DFT results

AuSn3 (C2), neutral Au vacancy (site 2 of 3), 32-atom cell by DFT-HSE06 → DOS near E_F (about ±0.4 eV) 0.382 states/eV per atom
Mn2Fe2CoPd2Ni (Fmmm) by HISS (remark: doubtful: the run may have ended in a false, metastable or unconverged electronic or spin state) → DOS near E_F (about ±0.4 eV) 0.262 states/eV per atom, spin polarization around the Fermi energy -28.82 %